Nb$_2$NiAl$_3$ [P6$_3$/mmc] by SOGGA (remark: doubtful: it includes the strain energy of another functional's geometry) => formation energy -0.52 eV per atom
Rb2LaInO4 [P2/m] by r2SCAN => cell volume per atom 17.7 Å3/atom
PdAu$_8$ [I4/mmm] by EAM (force field) => arithmetic mean of the Voigt and Reuss shear moduli 30.25 GPa, Hill-averaged Young's modulus 85.68 GPa, elastic constant C$_{11}$ 222.3 GPa, elastic constant C$_{12}$ 129.7 GPa, elastic constant C$_{13}$ 159.4 GPa, elastic constant C$_{33}$ 191.8 GPa
Au4CuSn3 [P-6m2], neutral Cu-on-Sn antisite (site 1 of 2), 32-atom cell, from the pure elements by HSE06 (remark: doubtful: it includes the strain energy of another functional's geometry) => defect formation enthalpy ΔH$_f$ 0.82 eV
Nb$_5$Si$_3$ [Fmmm], substitutional hafnium on the niobium site (HfNb) (4-fold site), 1 in every 20 substituted by HISS => DOS within ~0.4 eV of E$_F$ 0.267 states/eV per atom
GdF3 [Pnma], (010) surface, 3.5 Å film by SevenNet-l3i5 (machine-learned potential) => E$_{surf}$ 0.44 J/m2
Ag$_2$CuAl$_2$ [R3m], neutral copper vacancy (VCu), supercell size: 35 atoms, reference: pure elements by PBEsol => defect formation enthalpy ΔH$_f$ 0.84 eV
Nb$_2$Mo$_2$S$_5$Se$_3$ [P1], substitutional tellurium on the selenium site (TeSe) (site 1 of 3), 1 in every 6 substituted by r2SCAN+D3(BJ) => DOS within ~0.4 eV of E$_F$ 0.544 states/eV per atom